Calculated properties

Calculations on triclinic C₆H₄F₄Br₂P₂ [No. 2] with PET-MAD-S 1.6+D3(BJ) (machine-learned potential) yield a G_VRH of 2.65 GPa, a VRH-averaged elastic modulus E of 7.02 GPa and a ν_VRH of 0.327.
With DFT (PBEsol), we obtain for 6H-Ta₂Ba₄O₉ [No. 176] (ε_[11̄00] = +1.2%, uniaxial) a lowest ω_opt(Γ) (< 0 if imaginary) of 37.69 cm⁻¹, an average high-frequency dielectric constant of 3.943 and a n_∞ (orientational average) of 1.986.
Calculations on ScNi2TaO6 [R3] with PET-OMat-S (machine-learned potential) yield a G_VRH of 75.63 GPa, a VRH-averaged elastic modulus E of 197.9 GPa, an elastic tensor component C11 of 280.8 GPa, an elastic tensor component C12 of 129.0 GPa, an elastic tensor component C13 of 120.8 GPa and an elastic tensor component C33 of 251.3 GPa.
Calculations on triclinic AuKSe₂O₈ [No. 2] (with the lattice vectors of KAuS₂O₈) with HSE06+BSE yield a binding energy E_bind of the lowest momentum-direct exciton of 2.266 eV, a photon energy of the first optically allowed exciton resonance of 3.031 eV and an E_onset (α = 10 μm⁻¹) of 2.926 eV.